Computed values

Crystal, System, Theory, Remark, ¹⁷O C_Q [MHz], η (EFG)
amorphous InGaZnO4 of low density (4.75 g/cm³), "O atom (bonded to 1 In, 1 Ga and 1 Zn; 3.70 Å from the defect) at interstitial H (charge +1; as a hydroxyl; nearest metals Zn at 2.3 Å, Zn at 2.4 Å, In at 2.6 Å, Zn at 2.7 Å and Ga at 2.9 Å)", r2SCAN meta-GGA, such values missed their lab check; a learned potential made the glass, -2.06, 0.60